r²SCAN gives cubic AlNiFeTi (space group F-43m) (under biaxial strain of +4.5% in the (001) plane, other dimensions fixed) (remark: doubtful) an average distance from each atom to its closest neighbor of 2.604 Å, a minimum distance from Al to its nearest neighbors of 2.604 Å and a longest Al–X distance (X = first-shell neighbor) of 2.604 Å.

r²SCAN predicts that tetragonal Co2MoB2 (space group I4/mmm) (using the NbCo2B2 cell parameters) has an average distance from each atom to its closest neighbor of 2.077 Å and a Mo-site bond length averaged over the 16 nearest neighbours of 2.626 Å.

r²SCAN gives tetragonal Ga2CuAgSe4 (space group I-42m) (using the AgCuAl2Se4 cell parameters) an average distance from each atom to its closest neighbor of 2.434 Å and a Ga-site bond length averaged over the 4 nearest neighbours of 2.440 Å.

r²SCAN predicts that Ga3AlN3Sb (space group Cm) (+2.4% biaxial strain in the (001) plane, other dimensions held) has an average distance from each atom to its closest neighbor of 2.057 Å, a minimum distance from Sb to its nearest neighbors of 2.488 Å and a longest Sb–X distance (X = first-shell neighbor) of 2.526 Å.

r²SCAN gives trigonal BaMg2SbBi (space group P3m1) (using the SrMg2SbBi cell parameters) an average distance from each atom to its closest neighbor of 2.978 Å and a Ba-site bond length averaged over the 6 nearest neighbours of 3.457 Å.

r²SCAN gives trigonal Al5ScN6 (space group P3m1) (under biaxial strain of +3% in the (0001) plane, other dimensions fixed) an average distance from each atom to its closest neighbor of 1.930 Å, a minimum distance from Al to its nearest neighbors of 1.903 Å and a longest Al–X distance (X = first-shell neighbor) of 1.963 Å.

r²SCAN gives cubic Ca4LiP3N6 (space group Im-3m) (using the LiCa4B3N6 cell parameters) an average distance from each atom to its closest neighbor of 1.857 Å and a P-site bond length averaged over the 2 nearest neighbours of 1.550 Å.

r²SCAN predicts that Ca2Bi2O7 (space group C2/m) (on the lattice of Ca2V2O7) has an average distance from each atom to its closest neighbor of 1.998 Å and a Bi-site bond length averaged over the 4 nearest neighbours of 1.970 Å.

r²SCAN gives tetragonal V4N3 (space group I4/mmm) (using the Nb4N3 cell parameters) an average distance from each atom to its closest neighbor of 2.063 Å and a mean distance between the V site and its first-shell neighbors of 2.164 Å.

r²SCAN+D3(BJ) gives trigonal SnZr2S2Se4 (space group P3m1) (using the Zr2TiS2Se4 cell parameters) an average distance from each atom to its closest neighbor of 2.619 Å and a Sn-site bond length averaged over the 6 nearest neighbours of 2.619 Å.

r²SCAN predicts that BaAu2Sn2 (space group I4/mmm) (on the lattice of BaAu2Ga2) has an average distance from each atom to its closest neighbor of 2.839 Å and a Sn-site bond length averaged over the 4 nearest neighbours of 2.708 Å.

r²SCAN predicts that monoclinic In2Ag2Se3S (space group Pm) (+2% strain along the [010] axis, no transverse cell relaxation) has an average distance from each atom to its closest neighbor of 2.520 Å, a minimum distance from S to its nearest neighbors of 2.404 Å and a longest S–X distance (X = first-shell neighbor) of 2.520 Å.

r²SCAN predicts that triclinic HgZn3Ba4As4 (space group P1) (using the Ca4Zn3HgAs4 cell parameters) has an average distance from each atom to its closest neighbor of 2.644 Å and a mean distance between the Ba site and its first-shell neighbors of 3.203 Å.

r²SCAN gives tetragonal PtNb2 (space group I4/mcm) (using the Nb2Co cell parameters) an average distance from each atom to its closest neighbor of 2.548 Å and a Pt-site bond length averaged over the 10 nearest neighbours of 2.605 Å.

r²SCAN predicts that SrMg2Ti2O7 (space group Imm2) (-3% uniaxial strain along [100], other dimensions held) has an average distance from each atom to its closest neighbor of 1.961 Å, a minimum distance from Mg to its nearest neighbors of 1.954 Å and a longest Mg–X distance (X = first-shell neighbor) of 2.258 Å.

r²SCAN gives hexagonal RbC (space group P-62m) (using the CsC cell parameters) an average distance from each atom to its closest neighbor of 2.304 Å and a Rb-site bond length averaged over the 6 nearest neighbours of 3.386 Å.

r²SCAN predicts that monoclinic VAlGaInAs4 (space group Pm) (+2.4% strain along the [100] axis, no transverse cell relaxation) has an average distance from each atom to its closest neighbor of 2.499 Å, a minimum distance from As to its nearest neighbors of 2.457 Å and a longest As–X distance (X = first-shell neighbor) of 2.651 Å.

r²SCAN gives tetragonal ZrSr2O3F2 (space group P4/nmm) (using the Sr2TiO3F2 cell parameters) an average distance from each atom to its closest neighbor of 2.168 Å and a Zr-site bond length averaged over the 5 nearest neighbours of 1.990 Å.

r²SCAN gives tetragonal Al2Co (space group I4/mmm) (using the RuAl2 cell parameters) an average distance from each atom to its closest neighbor of 2.559 Å and a Co-site bond length averaged over the 14 nearest neighbours of 2.772 Å.

r²SCAN gives monoclinic HfAu2Cl2Br4 (space group C2/m) (remark: doubtful: two programs disagree under PBEsol) an average distance from each atom to its closest neighbor of 2.420 Å, a cell parameter a of 10.79 Å and a lattice parameter c of 7.398 Å.

r²SCAN gives Cd3HgS2Se2 (space group R3m) (+3% biaxial strain in the (10-10) plane, other dimensions held) an average distance from each atom to its closest neighbor of 2.634 Å, a minimum distance from Cd to its nearest neighbors of 2.598 Å and a longest Cd–X distance (X = first-shell neighbor) of 2.722 Å.

r²SCAN predicts that cubic Zn4Si (space group Im-3m) (using the Au4Si cell parameters) has an average distance from each atom to its closest neighbor of 2.505 Å and a Zn-site bond length averaged over the 2 nearest neighbours of 2.505 Å.

r²SCAN gives orthorhombic MgSi2O5 (space group Cmcm) (using the MgTi2O5 cell parameters) an average distance from each atom to its closest neighbor of 1.886 Å and a Si-site bond length averaged over the 6 nearest neighbours of 1.927 Å.

r²SCAN predicts that InGa4As2Sb3 (space group Imm2) (+2% biaxial strain in the (001) plane, other dimensions held) has an average distance from each atom to its closest neighbor of 2.579 Å, a minimum distance from As to its nearest neighbors of 2.488 Å and a longest As–X distance (X = first-shell neighbor) of 2.692 Å.

r²SCAN predicts that tetragonal ScSr2O3Cl (space group P4/nmm) (+3% strain along the [110] axis, no transverse cell relaxation) has an average distance from each atom to its closest neighbor of 2.297 Å, a minimum distance from Cl to its nearest neighbors of 2.968 Å and a longest Cl–X distance (X = first-shell neighbor) of 3.677 Å.

r²SCAN predicts that trigonal Mo3TiSi2C6 (space group P3m1) (+1.5% strain along the [0001] axis, no transverse cell relaxation) has an average distance from each atom to its closest neighbor of 1.967 Å, a minimum distance from Ti to its nearest neighbors of 1.988 Å and a longest Ti–X distance (X = first-shell neighbor) of 2.166 Å.

r²SCAN gives trigonal Hg4Mg2Se5Te (space group P3m1) (using the Mg2Cd4Se5Te cell parameters) an average distance from each atom to its closest neighbor of 2.640 Å and a Hg-site bond length averaged over the 4 nearest neighbours of 2.687 Å.

r²SCAN gives tetragonal Au5YAs (space group P4/mmm) (using the YPt5As cell parameters) an average distance from each atom to its closest neighbor of 2.656 Å and a mean distance between the Au site and its first-shell neighbors of 2.752 Å.

HSE06 gives tetragonal GaMn2AgTe4 (space group I-42m) (using the AgMn2InTe4 cell parameters) an average distance from each atom to its closest neighbor of 2.730 Å and a Ga-site bond length averaged over the 4 nearest neighbours of 2.672 Å.

PBEsol predicts that orthorhombic Cu2Ca (space group Imma) (using the CaAu2 cell parameters) has an average distance from each atom to its closest neighbor of 2.739 Å and a Cu-site bond length averaged over the 10 nearest neighbours of 3.027 Å.

HSE06 predicts that tetragonal V2LuLaO8 (space group I-4m2) (using the LuInV2O8 cell parameters) has an average distance from each atom to its closest neighbor of 1.765 Å and a La-site bond length averaged over the 8 nearest neighbours of 2.376 Å.

r²SCAN predicts that KHg2InSe4 (space group I222) (+1.5% shear strain between [100] and [010]) has an average distance from each atom to its closest neighbor of 2.633 Å, a minimum distance from Se to its nearest neighbors of 2.477 Å and a longest Se–X distance (X = first-shell neighbor) of 2.613 Å.